unsupported (011) nanosheet comprising 12 cationic layers of orthorhombic Pca21-Hf₀.₅Zr₀.₅O₂, [001] polar axis, Hf and Zr on alternating atomic planes, pristine surfaces; r2SCAN+rVV10 (remark: not checked against measurements; it may have no barrier to the lower form; only metastable); mean cation Bader charge in cation layer 1 (counted from the polarization's positive face): 2.57 e; mean cation Bader charge in cation layer 2 (counted from the polarization's positive face): 2.64 e; mean cation Bader charge in cation layer 3 (counted from the polarization's positive face): 2.67 e; mean cation Bader charge in cation layer 4 (counted from the polarization's positive face): 2.67 e; mean cation Bader charge in cation layer 5 (counted from the polarization's positive face): 2.67 e; mean cation Bader charge in cation layer 6 (counted from the polarization's positive face): 2.67 e
freestanding (001)-oriented film of GeO₂ in the α-PbO₂ structure (Pbcn, 6 cation layers thick), indexing cell 4.3 × 5.3 × 4.8 Å, surface cell 2×1, H₂O coverage per face: 2 per 46 Å²; r2SCAN+rVV10 (remark: not checked against measurements); mean cation Bader charge in cation layer 1 (counted from the surface, mean of both faces): 2.52 e; mean cation Bader charge in cation layer 2 (counted from the surface, mean of both faces): 2.58 e; mean cation Bader charge in cation layer 3 (counted from the surface, mean of both faces): 2.58 e